Simulation summary

Task: estimate the r2SCAN result for Ge3F8 (C2/m).
Answer: density 3.90 g/cm³, energy above competing phases 12 meV/atom and cohesive energy 4.07 eV/atom

Q: What does r2SCAN give for PON (Cc)?
A: The density is 2.69 g/cm³, the energy above competing phases is -53 meV/atom and the cohesive energy is 4.95 eV/atom.

Task: estimate the r2SCAN result for Nd2Ti2O7 (P-1).
Answer: density 6.05 g/cm³ and energy above competing phases 11 meV/atom
Experiment gives Nd2Ti2O7 (P21/m) a density of 5850 kg/m³.

Q: What does r2SCAN give for CaMg2GaN3 (P63mc)?
A: The density is 3.77 g/cm³ and the cohesive energy is 4.12 eV/atom.

Task: estimate the r2SCAN+rVV10 result for KSrBi (P63/mmc).
Answer: density 5.11 g/cm³, energy above competing phases -52 meV/atom and cohesive energy 2.69 eV/atom

Q: What does r2SCAN+rVV10 give for YAuO2 (R-3m)?
A: The density is 8.09 g/cm³, the energy above competing phases is 90 meV/atom and the cohesive energy is 5.92 eV/atom.

Task: estimate the r2SCAN result for Nd2Mg3O2Br8 (P-3m1).
Answer: density 4.28 g/cm³ and energy above competing phases 28 meV/atom

Task: estimate the r2SCAN result for LaMgZn (P-62m).
Answer: density 5.01 g/cm³, energy above competing phases -9 meV/atom, cohesive energy 2.66 eV/atom and states at Fermi level 0.85 per eV per atom

Q: What does PBEsol give for Zr3TiN4 (Pm-3m)?
A: The density is 6.95 g/cm³ and the states at Fermi level is 0.38 per eV per atom.

Task: estimate the r2SCAN result for LiCaSi (Immm).
Answer: density 1.93 g/cm³, energy above competing phases 160 meV/atom, cohesive energy 3.08 eV/atom and states at Fermi level 0.40 per eV per atom

Q: What does r2SCAN+rVV10 give for Hg (P6/mmm) (no spin)?
A: The density is 13.28 g/cm³, the cohesive energy is 0.75 eV/atom and the states at Fermi level is 0.275 per eV per atom.
Experiment gives Hg (solid, R-3m) a density of 14.3 g/cm³ (233 K, solid) and a cohesive energy of 62 kJ/mol (sublimation energy).

Task: estimate the r2SCAN+rVV10 result for EuAgCl4 (I41/a).
Answer: density 4.46 g/cm³, energy above competing phases 29 meV/atom, cohesive energy 3.62 eV/atom and states at Fermi level 0.52 per eV per atom